Calculated properties

Q: What does HSE give for vanadium incorporated on the Ga sublattice in zinc-blende GaP (ground-state configuration in each charge state) (remark: not checked against measurements)?
A: The triply degenerate eigenvalue of the elastic dipole tensor (q = 0, > 0 for dilatation of the crystal) is 1.2 eV.

Task: estimate the GGA-PBEsol result for Hf at an interstitial site in cubic InP (space group F-43m, cubic) (most stable configuration on the diffusion path) (remark: the same calculation in r2SCAN missed its lab check).
Answer: principal value of the isotropic elastic dipole tensor, P, for q = +4 and EF = E_VBM (positive = expansive) 15.3 eV